DFT results

[DFT (r2SCAN)] amorphous form of InGaZnO4, O atom (bonded to 2 In and 2 Zn at 2.06 to 2.31 Å), quenched sample no. 8, free of defects (remark: such values missed their lab check; a learned potential made the glass): oxygen-17 quadrupolar coupling C_Q = 3.76 MHz, electric field gradient asymmetry parameter = 0.60